formula  symmetry  case  functional  remark  total spin moment per cell [Bohr magnetons]  largest on-site spin moment [Bohr magnetons]
LaYTa2O8  P2  neutral Y-on-Ta antisite (site 2 of 2), 24-atom cell  revTPSS  doubtful  0.152  0.108
BrClK₂  P4/mmm  neutral Li interstitial, 32-atom cell  DFT-PBEsol  doubtful: the moment doesn't fit the electron count, so bands are partly filled on this k-mesh  0.750  0.007
RbYS2  R-3m  neutral S vacancy, 28-atom cell  DFT-PBE  doubtful  0.182  0.011
AlN₃ScY  P3m1  substitutional Cd impurity at the Y site, 1 in 4  DFT (LDA)  doubtful  0.143  0.013
Mg₃O₄Zn  Pmm2  substitutional N impurity at the O site (site 3 of 4), 1 in 16  DFT (LDA)  -  1  0.441
boron nitride  Fmm2  substitutional C impurity at the N site, 1 in 12  DFT (LDA)  doubtful: the moment doesn't fit the electron count, so bands are partly filled on this k-mesh  0.898  0.368
SSe₅Sn₃  -  neutral Sn vacancy (next to 6 Se) in a sheet, 27-atom cell  DFT-PBE  doubtful  0.461  0.120
MoS₂Se₂W  P3m1  substitutional P impurity at the Se site (site 1 of 4), 1 in 12  PBE+D3(BJ)  doubtful  0.212  0.040
CdZnGe2O6  R3  neutral Ge vacancy (site 2 of 2), 40-atom cell  DFT-PBEsol  -  4.001  0.424
GeN₈Si₄Sn  Pm  neutral Si vacancy (site 1 of 4), 28-atom cell  DFT-PBE  -  4  0.666
Ba₂F₃H  R3m  substitutional S impurity at the F site (site 3 of 3), 1 in 12  vdW-DF2  -  1  0.502
ilmenite-type LiAsO3  R-3  N substituting for O, 1 in 24  PBE+D4  -  1  0.887
WO3  Pmmn  Nb substituting for W, under -1% of biaxial strain in the (100) plane, 1 in 8  DFT-PBEsol  doubtful: the moment doesn't fit the electron count, so bands are partly filled on this k-mesh  0.778  0.052
GeO₄Sn  P2₁/c  neutral Ge vacancy, 36-atom cell  DFT-PBE  -  4  0.450
HgS₃Se₃Zn₅  P3m1  substitutional Al impurity at the Zn site (site 5 of 5), 20% Al  DFT-HSE06  doubtful  0.256  0.062
MoSeTe₃W  P3m1  substitutional P impurity at the Se site, 1 in 4  DFT-PBEsol  doubtful: the moment doesn't fit the electron count, so bands are partly filled on this k-mesh  0.536  0.057
indium mononitride  -  neutral In vacancy, 36-atom cell  DFT-PBE  -  3.074  0.455
rhombohedral aluminum trifluoride  -  neutral F vacancy, 32-atom cell  DFT-PBEsol  -  1  0.039
InGaAl4As6  P2  neutral As vacancy (next to 2 Al, 1 Ga and 1 In), 24-atom cell  PBE0  doubtful  0.000  0.000
cubic barium metastannate  -  substitutional vanadium impurity at the Sn site, 14.3% V  DFT-PBEsol  -  0.926  0.878
Cu2WP2Cl2  -  Nb substituting for W in a sheet, 1 in 4  DFT-PBE  -  1  0.387
Ge3Sn3N8  P-6  Al substituting for Ge, 1 in 6  DFT-r2SCAN  doubtful  0.000  0.000
Mo₂Se₃Te₅W₂  P3m1  substitutional As impurity at the Te site (site 4 of 5), 6.67% As  rev-vdW-DF2  doubtful  0.100  0.017
cubic cerium(IV) oxide  -  substitutional N impurity at the O site, 1 in 16  DFT-PBE  -  1  0.415